Computed values

| Crystal | Space group | Theory | Computed energy band gap [eV] |
|---|---|---|---|
| monoclinic Sn<sub>2</sub>As<sub>2</sub>Te<sub>5</sub> | Cm, #8 | HSE06 hybrid DFT | 0.36 |